Computed values

Task: estimate the hybrid DFT (HSE06) result for K₃Mn₅Al₂Ge₂O₁₈ [P1, #1].
Answer: computed minimum direct band gap 2.57 eV

Task: estimate the hybrid DFT (HSE06) result for YMgCuAs₂ [P3m1, #156].
Answer: computed minimum direct band gap 1.84 eV and computed electronic band gap E_g with SOC included 0.72 eV

Task: estimate the hybrid DFT (HSE06) result for Sc3Al5O12 [Ia-3d].
Answer: computed minimum direct band gap 5.87 eV

Q: What does hybrid DFT (HSE06) give for BiGaO₃ [Pcca, #54]?
A: The computed minimum direct band gap is 3.15 eV.

Q: What does r²SCAN+rVV10 give for Gd₂SnO₅ [R3m, #160]?
A: The computed minimum direct band gap is 3.63 eV.

Task: estimate the r²SCAN+U result for Fe₂MoO₆ [Aea2, #41].
Answer: computed minimum direct band gap 2.65 eV

Q: What does DFT (r2SCAN) give for CsBeVS₃ [P2₁/m, #11]?
A: The computed minimum direct band gap is 0.67 eV.

Task: estimate the hybrid DFT (HSE06) result for potassium aurate (KAuO₂) [Cmce, #64].
Answer: computed minimum direct band gap 3.42 eV